{"compound": "protolysis reaction AlCl3(g) + CH3C(O)OH(g) → Al(CH3C(O)O)Cl2(g) + HCl(g)", "method": "ωB97M-V//ωB97X-D3(BJ)", "molar reaction enthalpy Δ_rH at T = 298 K [kJ/mol]": -69.9, "molar Gibbs energy change on reaction at 100 °C and a pressure of 1 bar [kJ/mol]": -58.3, "molar Gibbs energy change on reaction at 200 °C and a pressure of 1 bar [kJ/mol]": -55.1, "molar Gibbs energy change on reaction at 300 °C and a pressure of 1 bar [kJ/mol]": -51.9, "molar Gibbs energy change on reaction at 400 °C and a pressure of 1 bar [kJ/mol]": -48.8}
{"compound": "baddeleyite-type HfO2", "system": "N_i–Ti_Hf, total magnetic moment 1 μB for q = +2 and 0 μB for q = +1", "method": "DFT-HSE06", "remark": "a lower electronic state was found; other motions may carry the capture; such barriers missed their lab check, and real ones can be far lower", "Marcus barrier for electron capture in charge state +2 [eV]": 0.38}
{"compound": "reaction Cu(P(CH3)3)(acac)* → Cu(CH3C(O)CHC(CH2)O)(P(CH3)3)* + H* on Al-terminated θ-CuAl2(001) precovered with 1.6 acac per nm²", "system": "1.83 nm² cell, acac: acetylacetonate", "method": "harmonic transition-state theory on rev-vdW-DF2", "remark": "this method missed its lab check on clean surfaces' barriers; the surface itself rearranges; an adsorbed state may be short-lived; it may split as it lands; may be too fast, as any rise to the separated fragments isn't counted", "log10(k_f/s⁻¹) at 200 °C": -3.0, "log10(k_f/s⁻¹) at 300 °C": -0.2, "log10(k_f/s⁻¹) at 400 °C": 1.8}
{"compound": "beta-Ga2O3", "space_group": "C2/m, no. 12", "system": "Na_Ga center, 6-coordinate Ga site, mean Ga–O bond length 2.00 Å, spin-only moments 1 μB (charge -1) and 0 μB (charge -2)", "method": "HISS", "remark": "such values missed their lab check", "emission bandwidth at 0 K for electron capture by a center of charge -1 [eV]": 0.59}
{"compound": "bixbyite Sc2O3", "system": "F_O center, total magnetic moment 0 μB for q = +1 and 1 μB for q = 0", "method": "DD-r²SCAN", "generalised configuration coordinate offset ΔQ between the +1 and 0 charge states [amu^½ Å]": 2.25, "max. atomic displacement, +1/0 [Å]": 0.21}
{"compound": "diamond-cubic Ge", "system": "Ti_i center, at the measured lattice, charge +2, spin 1, about C3v symmetry, nucleus: Ti with 10 Ge at 2.57 to 2.93 Å, part of the defect and with the most spin", "method": "r²SCAN on HSE06 geometries", "remark": "transition-metal guests' couplings missed their lab check; a mean over unlike nuclei or directions; the orbital term is left out, and may be large; in a test radical the isotropic part was over 25% off the all-electron value", "⁴⁷Ti anisotropic hyperfine coupling b (A∥ = a + 2b) [MHz]": 1.99}
{"compound": "amorphous In-Ga oxide (In:Ga = 1:2)", "system": "O atom (bonded to 2 In and 2 Ga at 1.85 to 2.34 Å), defect-free, quenched sample 6", "method": "LAK on r²SCAN geometries", "remark": "such values missed their lab check; a learned potential made the glass", "¹⁷O quadrupolar coupling constant C_Q [MHz]": 2.73}
{"compound": "otherwise clean AlSb(110) surface", "system": "reaction C2H5* → C2H5(g) (desorption of a radical) at a surface Al atom, an adjacent Sb free of adsorbates, cell area 1.61 nm²", "method": "HSE06-D3(BJ)//r²SCAN+rVV10", "remark": "not checked against measurements", "reaction energy for desorption [eV]": 1.66}
{"compound": "α-Al2O3", "system": "Zr_Al–Hf_Al, charge -1, spin 1/2, about C1 symmetry, nucleus: O with 2 Al at 1.74 to 1.84 Å, 1 Hf at 2.07 Å and 1 Zr at 2.14 Å, 2.14 Å from the atom with the most spin", "method": "DFT-HSE06", "isotropic hyperfine parameter a for ¹⁷O [MHz]": 1.12, "¹⁷O anisotropic HFCC A_aniso (A∥ = A_iso + 2A_aniso) [MHz]": -3.70, "¹⁷O NQCC [MHz]": -2.11, "η_EFG": 0.58, "integrated spin magnetization in the atom's Voronoi volume [electrons]": 0.049, "net p-electron spin within the atom's projector augmented-wave sphere [electrons]": 0.013}
{"compound": "hydroxylated wurtzite ZnO(0001) with 5.6×10¹⁴ cm⁻² bridging OH groups", "system": "reaction O-ZnEt* + H2O2 → O-Zn(OEt)* + H2O (oxidant's insertion; following O-H* + ZnEt2 → O-ZnEt* + C2H6; the grafted Zn is bonded to one O and one OH of the surface), 1.08 nm² surface cell", "method": "RPBE//r²SCAN+rVV10", "remark": "not checked against measurements; the polar slab has an unscreened field", "adsorption energy prior to reaction, negative for binding [eV]": -0.64}
{"compound": "an extra La atom in amorphous Si4O5N2", "system": "mean over cells' lowest sites", "method": "HSE06 on r²SCAN geometries", "remark": "not checked against measurements; a learned potential made the glass; charge or spin leaves the guest in some cells", "(+/0) level relative to the valence band maximum [eV]": 4.33}
{"compound": "conversion of surface-bound Rh(N,N′-dimethylacetamidinato)(CO)2 into Rh(CH3NC(CH3)NCH2)(CO)2* and an adsorbed H atom on a (111) rhodium surface with 11.4 coadsorbed Al atoms per nm²", "system": "1.57 nm² cell, Me-amd: N,N'-dimethylacetamidinate", "method": "RPBE//rev-vdW-DF2", "remark": "the layer has a lower arrangement that the search missed; the surface itself rearranges; the search may have missed a lower arrangement of the layer", "E_TS − E(gas-phase reactant) [eV]": -0.84}
{"compound": "ordered Hf0.5Zr0.5O2", "space_group": "Pc, no. 7", "system": "O_i–Ta_Hf, alloy with ordered site occupancies, energetically preferred defect structure taken separately for each charge", "method": "DFT-HSE06", "remark": "the supercell may bias an open shell's anisotropy; not checked against measurements", "minimum principal component of the elastic dipole tensor, charge state -2, Fermi level at the valence band maximum (positive for expansion) [eV]": 0.8, "elastic dipole tensor, middle principal component, q = -2, E_F at VBM, positive if the defect expands the lattice [eV]": 4.9, "P_1 in the -2 charge state for E_F = E_v (elastic dipole principal values ordered P_1 ≥ P_2 ≥ P_3, positive for dilatation of the crystal) [eV]": 17.6}
{"compound": "interstitial N atom beneath the PtSi(011) surface with Si termination", "system": "axis order b < a < c, 1.3 nm⁻² of N, most stable site (depth ≤ 2.37 Å)", "method": "rev-vdW-DF2", "remark": "a whole plane shifted sideways, so it may depend on the slab's size", "height of the nitrogen atom over the uppermost atoms of the pristine surface [Å]": -3.11, "nearest N–Si separation [Å]": 1.78, "nearest N–Pt separation [Å]": 2.14, "Bader charge on N [e]": -1.99}
{"compound": "2H-WSe2", "system": "O_Se–N_Se, 2H phase, experimental lattice constants, charge state -1, C_3v symmetry", "method": "DFT-HSE06", "average N–W bond length over 3 bonds to the defect N [Å]": 2.011, "average O–W bond length over 3 bonds to the defect O [Å]": 2.077}
{"compound": "cubic BAs", "space_group": "F-43m", "system": "interstitial Ni, neutral", "method": "PBEsol (partly with r²SCAN force constants) + T-matrix", "remark": "not checked against measurements", "first (lowest) phonon-scattering resonance frequency, from phase shifts, whether sharp or broad [THz]": 2.0}
{"compound": "MgO", "space_group": "Fm-3m", "system": "F on O's site next to Ti on Mg's site, charge +1, spin 1, about C4v symmetry, nucleus: F with 5 Mg at 2.10 to 2.22 Å and 1 Ti at 2.24 Å, part of the defect, 2.24 Å from the atom with the most spin", "method": "PBEsol on HSE06 geometries", "integrated spin magnetization in the atom's Voronoi volume [electrons]": 0.063}
{"compound": "(101) surface of α-cristobalite SiO2 with 4.9 Q³ silanols per nm²", "system": "reaction O-H* + SnMe(NMe2)3 → O-Sn(NMe2)3* + CH4 (first ligand exchange), 1.63 nm² supercell", "method": "r²SCAN+rVV10", "newly formed Sn–O bond distance in the final state [Å]": 1.95}
{"compound": "Ti5Si3", "space_group": "P63/mcm", "system": "V on Si's site", "method": "PBEsol on r²SCAN geometries", "remark": "not checked against measurements", "defect formation energy of dissolved V, chemical potentials fixed by bulk V and bulk Si [eV]": 3.15}
{"compound": "amorphous In-Ga-Zn oxide (In:Ga:Zn = 2:3:1)", "system": "O atom (bonded to 3 In and 1 Zn; to 2 In and 1 Zn without the defect; 3.98 Å from the defect) at interstitial H (charge +1; as a hydroxyl; nearest metals Ga at 2.4 Å, In at 2.5 Å, Ga at 2.5 Å, Ga at 2.8 Å and Ga at 3.0 Å)", "method": "HSE06 on r²SCAN geometries", "remark": "such values missed their lab check; a learned potential made the glass; includes a lasting rearrangement of the glass", "¹⁷O quadrupolar coupling constant C_Q [MHz]": -2.35}
{"compound": "amorphous In-Zn oxide (In:Zn = 1:2)", "system": "Zn atom (bonded to 4 O; 3.42 Å from the defect) (the lower in coupling of 2 such) at an O vacancy holding one H (charge -1; as H on metal; the missing O was bonded to 4 Zn; nearest metals Zn at 1.8 Å, Zn at 1.8 Å, Zn at 2.0 Å, Zn at 2.1 Å and Zn at 2.9 Å)", "method": "LAK on r²SCAN geometries", "remark": "such values missed their lab check; a learned potential made the glass; it may ionize in a larger cell; metals trap two of the electrons, and in HSE06 such forms are almost never as stable as charge +1", "⁶⁷Zn C_Q [MHz]": -22.4}
{"compound": "H interstitial in amorphous In-Mg-O (In:Mg = 5:1)", "system": "structure 5, 145 atoms per cell", "method": "DD-PBE0 + transition-state theory with r²SCAN prefactors", "remark": "a learned potential made the glass; the activation energy is too high, to judge by measurements on In-Ga-Zn oxides", "activation energy of the defect's diffusivity at charge +1, 100 to 400 °C [eV]": 0.90, "log D_0 (base 10, D_0 in cm²/s) from the Arrhenius relation D = D_0 exp(-E_a/kT), q = +1, 100 to 400 °C": -2.6}
{"compound": "4H-SiC", "space_group": "P63mc", "system": "Ga on Si's site next to a vacancy of Si, on the hexagonal site of Si and the hexagonal site of Si, net spin 1 μB at charge 0 and 2 μB at charge -1, in a metastable form at charge -1", "method": "HISS", "remark": "the same atoms are lower as another defect; may be a broken-symmetry spin state; the spin is unsure; the pair isn't bound at some charges; such values missed their lab check", "emission bandwidth at 0 K for electron capture by a center of charge 0 [eV]": 0.39, "PL FWHM (0 K, hole capture, initial charge -1) [eV]": 0.34}
{"compound": "amorphous In-Ga-Zn oxide (In:Ga:Zn = 2:1:2)", "system": "In atom (bonded to 6 O; to 5 O without the defect; 3.84 Å from the defect) at an O vacancy holding one H (charge -1; as H on metal; the missing O was bonded to 3 In and 1 Zn; nearest metals In at 1.8 Å, In at 2.2 Å, Zn at 2.2 Å, In at 2.3 Å and Zn at 3.7 Å)", "method": "DFT-r2SCAN", "remark": "not checked against measurements; a learned potential made the glass; it may ionize in a larger cell; metals trap two of the electrons, and in HSE06 such forms are almost never as stable as charge +1; without the cell's charged background, about 0.2 eV higher per unit of positive charge; with the core hole its sign may differ", "initial-state In 1s core-level shift (CLS) from the mean In binding energy in the defect-free film [eV]": -0.18, "initial-state indium 1s core-electron binding energy minus that of the same atom without the defect [eV]": -0.38}
{"compound": "glassy GeSe2", "system": "one HCl molecule, at the migration bottleneck of one glass model, centred 1.69 Å from the nearest atom before gas insertion, tightest contact 2.20 Å from guest H to host Se", "method": "r²SCAN+rVV10", "remark": "not checked against measurements; a learned potential made the glass; the gas only turns or shifts at the saddle; the barrier is only a lower bound for its path; a lower path may be missing; counted from a lower form of the glass; the top is approximate, as no saddle converged", "overall diffusion barrier along the optimal minimum-energy path (MEP) through the glass, referenced to the lowest-energy site [eV]": 1.18}
{"compound": "the gas-phase protolysis ScCp3 + N2H4 → Sc(NH2NH)Cp2 + CpH", "method": "ωB97M-V//ωB97X-D3(BJ)", "κ_Eckart (highest TS, 100 °C)": 2.6, "κ_Eckart (highest TS, 200 °C)": 1.9, "κ_Eckart (highest TS, 300 °C)": 1.6, "κ_Eckart (highest TS, 400 °C)": 1.5}
{"compound": "the gas-phase protolysis PtCl2(CO)2 + PH3 → Pt(PH2)Cl(CO)2 + HCl", "method": "PBE0-D3(BJ) on a saddle from the learned potential OrbMol-v2", "remark": "not checked against measurements; DFT didn't confirm this saddle", "saddle-point electronic energy relative to the reactant asymptote on the singlet PES (step 1 of 2) [kJ/mol]": 5.7, "saddle-point electronic energy relative to the reactant asymptote on the singlet PES (step 2 of 2) [kJ/mol]": 54.1}
{"compound": "Ni at the Σ13 (510)[001] symmetric tilt grain boundary in bcc Mo", "system": "solute coverage of one atom per 0.76 nm²", "method": "DFT-r2SCAN", "remark": "only its sign was checked against measurements", "effect of solute on work of separation, per solute atom, Rice-Wang (positive = cohesion-enhancing, negative = embrittling), ground-state solute site on either fracture surface [eV]": -0.15, "change in the Griffith work of interfacial separation due to the solute (most stable site on either fracture surface) [J m⁻²]": -0.03}
{"compound": "amorphous InZnO_x (In/Zn = 5/1)", "system": "Zn atom (bonded to 4 O at 1.95 to 2.05 Å), defect-free, melt-quenched sample 7", "method": "r²SCAN with semicore states", "remark": "such values missed their lab check; a learned potential made the glass", "⁶⁷Zn C_Q [MHz]": 22.0}
{"compound": "pristine (110) facet of rutile-phase SnO2", "system": "etch step SOCl2(g) → Cl (on 1 Sn) + SOCl (on 1 O and 1 Sn) (SOCl2 breaking its S-Cl bond), 1.29 nm² surface cell", "method": "r²SCAN+rVV10", "remark": "not checked against measurements; sensitive to the slab's thickness", "reaction energy from separated reactants to product [eV]": -2.84}
{"compound": "a shorted capacitor of tetragonal (P4mm) PbTiO3 (001) between Fe(001) electrodes", "system": "17 cation planes thick, ending in TiO2, bcc Fe strained to fit the film, abrupt single-domain model", "method": "PBEsol on r²SCAN+rVV10 geometries", "remark": "the same calculation in HSE06 missed its lab check; carriers spilled into the film in r2SCAN+rVV10, so barriers and fields reflect a pinned band edge, not the interface; electrons in the film probably pin an interface's barrier", "electron SBH at the interface on the tail side of the polarization vector [eV]": 0.18, "conduction-band offset from the electrode Fermi level (P toward the interface) [eV]": -0.30, "φ_Bp at the interface where P points from the electrode into the film [eV]": 1.48, "p-type Schottky barrier with polarisation pointing towards the interface [eV]": 1.96}
{"compound": "ordered AlSb0.5As0.5", "space_group": "P-4m2, no. 115", "system": "K_Al center, alloy with ordered site occupancies", "method": "DFT-HSE06", "remark": "spin-orbit coupling matters here, and is left out", "(-/2-) level relative to the valence band maximum [eV]": 0.88, "(-/2-) level's depth below the conduction band minimum [eV]": 0.47}